monoclinic C12H6O2Br4 [C2] by r2SCAN+rVV10 shifted to the HSE06 gap -> E_onset (direct absorption, α = 1/μm) 4.10 eV, calculated optical absorption onset relative to E_g 0.11 eV, E_onset (direct absorption, α = 10/μm) 4.28 eV, α_dir(589 nm) 0.00 per μm, maximum theoretical PV efficiency for a 0.5-micrometer-thick absorber (direct absorption only) 0.0 %